Calculated properties

With r2SCAN ΔSCF on r2SCAN+rVV10 geometries, we obtain for a C atom (bonded to 3 H and N; one of 8 alike) of intact adsorbed Zr(NMe2)4 on amorphous InGaZnO4 with 6.9 OH per nm² (coverage 0.86 per nm²) (remark: not checked against measurements; one small patch, and a learned potential made the glass; the surface is metastable, as it has a lower form; at best metastable, as a reacted form is lower) a shift in C 1s binding energy from C bonded to 3 H and N in gas-phase Zr(NMe2)4 (mean over 8 atoms) of -0.34 eV, an initial-state part of the C 1s shift (relative to C bonded to 3 H and N in gaseous Zr(NMe2)4, a mean over 8 such atoms) of 0.48 eV and a relaxation (final-state) contribution to the C 1s core-level shift relative to C bonded to 3 H and N in gaseous Zr[N(CH3)2]4, mean over 8 such atoms of -0.82 eV.
With r2SCAN on r2SCAN+rVV10 geometries, we obtain for a freestanding (0001)-oriented film of wurtzite AlN (P63mc, 6 cation layers thick) (2×2, +1 N³⁻ on the positive face and −1 N³⁻ on the negative face, per 33 Å² cell) (remark: not checked against measurements; unsure, as the film's gap is nearly or fully closed in r2SCAN+rVV10; the bare film is only metastable) a total-energy difference from the pristine slab per charge pair introduced at the surfaces (negative = stabilizing) of -1.781 eV.
With HSE06 (partly with r2SCAN force constants) + T-matrix and Boltzmann transport, we obtain for V_Te in ZnTe (zinc telluride) (charge state +2, free-carrier scattering neglected) (remark: the same calculation in r2SCAN missed its lab check on dopants that give free carriers; the defect's scattering is probably a little low; a lower structure may have been missed; this charge state may not be the stable one) a κ_L at room temperature with 1 × 10¹⁷ defects/cm³ of 17.9 W m-1 K-1, a κ_lat(300 K) at a defect concentration of 1×10¹⁸ cm⁻³ of 17.3 W m-1 K-1, a k_L (300 K, defect conc. 1e19 cm⁻³) of 13.8 W m-1 K-1, a lattice thermal conductivity at room temperature for a defect concentration of 1 × 10²⁰ cm⁻³ of 6.32 W m-1 K-1 and a phonon heat conductivity for 1 × 10²¹ defects per cubic centimeter at room temperature of 2.04 W m-1 K-1.
With rev-vdW-DF2, we obtain for monolayer H-MoTe2 on a monolayer of polar CuInP2S6 (√3×√3 on 1×1 cells, rotated by 30°, the polar layer strained to fit, as the polar layer's dipole switches from away from H-MoTe2 to toward it) (remark: not checked against measurements; sensitive to the choice of valence shells) a total-energy change per area, ΔE_tot/A of -1.49 meV/Å².
With r2SCAN, we obtain for an O atom (bonded to 2 In and 2 Ga; 2.45 Å from the defect) at interstitial H (charge -1; as H on metal; nearest metals In at 1.8 Å, In at 2.0 Å, Ga at 2.8 Å, Ga at 2.8 Å and In at 3.2 Å) in amorphous indium gallium oxide with an atomic In:Ga ratio of 1:5 (remark: such values missed their lab check; a learned potential made the glass; usually not the lowest form at this charge; includes a lasting rearrangement of the glass) a ¹⁷O QCC (C_Q) of 4.54 MHz and an asymmetry parameter η of the electric field gradient tensor of 0.50.
With PBEsol, we obtain for Fe_5 on clean GaAs(110) (most stable structure located, not reacted with the substrate) (remark: the same calculation in r2SCAN+rVV10 missed its lab check; a larger cell may hold a lower, longer shape; rests on an intact structure that is metastable against reacting with the surface; a cluster reacted with the surface in this method; the heaped form may be barely stable, or a saddle; its magnetic state differs between methods; the flat form isn't level) an E_b/n relative to isolated adatoms (positive = attractive) of 0.55 eV, a per-atom energy with the bulk metal as zero of 1.60 eV, an E_b/n relative to isolated gas-phase atoms (positive = bound) of 4.06 eV and a fragmentation energy into adsorbed clusters of 3 and 2 atoms of -0.65 eV.
With RPBE//rev-vdW-DF2, we obtain for the dissociation step H2(a) → 2 H(a) on Ir(211) bearing an adlayer of 2.2 EtCp per square nanometre (surface cell area 1.82 nm²) (remark: not checked against measurements) a reaction energy at infinite separation of the adsorbed species of -0.97 eV.
With r2SCAN, we obtain for InGaZnO4 (R3m) with [W_Zn] = 4.9×10²⁰ cm⁻³ (4% of all Zn sites) (layered host with Ga and Zn in separate planes, neutral periodic dopants, undoped r2SCAN lattice kept, Wyckoff site symmetry 3m, no SOC) (remark: not checked against measurements) a Fermi level position above the CBM of 1.121 eV.
Calculations on a pair made of substitutional F on the O site and substitutional F on the O site in α-quartz GeO2 (space group P3_121) (charge +1, spin 1/2, about C1 symmetry, nucleus: O with 3 Ge at 1.82 to 2.08 Å, 2.08 Å from the atom with the most spin) with r2SCAN on HSE06 geometries (remark: this charge is never the stable one) yield a ¹⁷O quadrupole coupling constant of 7.30 MHz and an integrated spin magnetization in the atom's Voronoi volume of 0.090 electrons.
Calculations on the reaction Zr(CH3O)(MeCp)2(CH3)* + H* → Zr(CH3O)(MeCp)2* + CH4* on Al-terminated D023-ZrAl3(110) with harmonic transition-state theory on r2SCAN+rVV10//rev-vdW-DF2 (remark: the same calculation in rev-vdW-DF2 missed its lab check on barriers) yield a log10 of the forward rate coefficient in s⁻¹ per surface site at 200 °C, for unit coverages of the reactants of 3.9, a log10 of the forward rate coefficient in s⁻¹ per surface site at 300 °C, for unit coverages of the reactants of 5.3, a log10 of the forward rate coefficient in s⁻¹ per surface site at 400 °C, for unit coverages of the reactants of 6.3 and a 300 °C reverse rate constant per site at unit coverages, log10(k/s⁻¹) of -4.2.
With PBEsol, we obtain for the band of the C-H stretch of CH bonded to two C and Co (the higher in wavenumber of 2 such; 3 modes per cell) at the reacting site after the step CoCp(CO)2 → Co(C5H5)(CO)* + CO* on pristine Mo(110) (cell area 1.1 nm²) (remark: such values missed their lab check in r2SCAN+rVV10; the product may have lower forms) an intensity-weighted band center in the harmonic approximation of 3160 1/cm.
Calculations on dissociative electron attachment to gas-phase SbH2(NiPr2) yielding H⁻ and SbH(NiPr2) with B2GP-PLYP-D3(BJ)//ωB97X-D3(BJ) (remark: not checked against measurements) yield a thermochemical threshold E_th(0 K) of 1.99 eV.
With ωB97X-D3(BJ), we obtain for the TS of the protolysis WOCl3F(g) + HCl(g) → WOCl4(g) + HF(g) (on the singlet surface) a magnitude of the imaginary vibrational frequency of 414 1/cm and a net charge of the first reactant fragment from Hirshfeld population analysis of 0.05 e.
With PBEsol, we obtain for the band of the antisymmetric N-H stretch of NH2 bonded to Hf (2 modes per cell) at the reacting site after the step N-Hf(NH2)(NEtMe)2* + NH3 → N-Hf(NH2)2(NEtMe)* + HNEtMe (earlier: Hf(NEtMe)4 binds at N-H and loses NEtMe as HNEtMe, then NH3 replaces the grafted group's NEtMe with NH2, releasing HNEtMe) on (0001) face of beta-Si3N4 carrying 6.0 NH2 sites and 6.0 NH sites per nm² (cell area 1.5 nm²) (remark: not checked against measurements; the product may have lower forms; rough, from few k-points) an infrared intensity per cell, sum of the two in-plane polarizations of 5.1 km/mol.
With r2SCAN molecular dynamics, we obtain for the recoil ejection of W from the surface of H-modified W(110) (7.1 H nm⁻² added to the bare surface) (outward normal recoil of W (10 W-W, 3 W-H surface bonds, depth 1.07 Å below the top atom), cell area 0.85 nm², 0 K) (remark: not checked against measurements; the free atom's calculated spin isn't the real one's) an outward kinetic energy of escaped tungsten (estimated, 11.34 eV recoil) of 0.46 eV and an outward kinetic energy of escaped tungsten (estimated, 14.57 eV recoil) of 3.84 eV.
With r2SCAN, we obtain for an In atom (bonded to 5 O; to 6 O without the defect; 2.36 Å from the defect) at an O vacancy (charge +2; the missing O was bonded to 1 In, 1 Ga and 2 Zn; nearest metals Zn at 2.1 Å, Zn at 2.3 Å, In at 2.4 Å, Ga at 2.4 Å and Zn at 3.3 Å) in amorphous indium gallium zinc oxide with an atomic ratio of In:Ga:Zn = 2:1:3 (remark: not checked against measurements; a learned potential made the glass; without the cell's charged background, about 0.2 eV higher per unit of positive charge; with the core hole its sign may differ) an initial-state ΔBE(In 1s) vs. the In mean in the defect-free film of -0.16 eV and a ΔE_B(In 1s, initial state) with respect to the same site in the defect-free cell of 0.59 eV.